Computed values

With GGA-PBE, we obtain for barium metaniobate (P2_1/c, monoclinic) a heat of formation of -2.86 eV atom⁻¹. Calculations on lithium nickel oxide (P2_1/c, monoclinic) with r2SCAN+U+rVV10 yield a total magnetic moment per atom of 0.00 Bohr magnetons per atom. Calculations on Al2 Pd6 Si1 (P-62m, hexagonal) with r²SCAN yield an average volume per atom of 14.4 A^3/atom. Calculations on defect chalcopyrite ZnGa2S4 (I-4) with an optimally tuned hybrid with spin-orbit coupling yield a calculated band gap of 4.16 eV.